Computed values

AlSb (F-43m), Ba on Al's site / HSE06 / r_min(Ba–Sb), charge state q = +1 3.20 angstrom / magnitude of the Ba displacement from its lattice site for defect charge +1 1.39 angstrom / r_min(Ba–Sb), charge state q = 0 3.18 angstrom / magnitude of the Ba displacement from its lattice site for defect charge 0 1.30 angstrom / r_min(Ba–Sb), charge state q = -1 3.13 angstrom / magnitude of the Ba displacement from its lattice site for defect charge -1 1.23 angstrom